{"formula": "CoVS3", "sg": "P21/m", "case": "(100) surface, 11.6 Å film", "xc": "DFT (r2SCAN)", "nearest-neighbor distance averaged over all atoms [Å]": 2.223, "height difference between the highest and lowest nuclei in the film [Å]": 11.25, "shortest interatomic distance d_min [Å]": 2.120}